First-principles data

r2SCAN gives Sr₃YGaN₄ (strontium yttrium gallium nitride) in P-1, triclinic (without spin polarization) a theoretical band gap of 1.29 eV.
r2SCAN predicts that Ca3Ge3V2O12 in Ia-3d (remark: the magnetic order is undecided) has a magnetic moment of 0.05 μB/atom.
r2SCAN gives HfFeB₂ (hafnium iron boride) in Pnma, orthorhombic a formation energy of -0.64 eV/atom.
r2SCAN predicts that Co₇Ni intermetallic in Fm-3m, cubic has a formation energy of 0.01 eV/atom.
HSE06 predicts that Ba₂SiP₄ in I-42d, tetragonal has a theoretical band gap of 1.56 eV.
r²SCAN+rVV10 predicts that In₂GeSe in I-42d, tetragonal has a shear modulus of 22 GPa and a Young's modulus of 57 GPa.
r2SCAN predicts that MgNi₃P₂ (magnesium nickel phosphide) in C2/m, monoclinic has a theoretical band gap of 0.00 eV.
r²SCAN+U gives La2FeIrO6 in P21/c a largest atomic moment of 3.91 μB, a magnetisation of 0.00 T and a lead of parallel spins over the best other order of -10 meV per magnetic atom.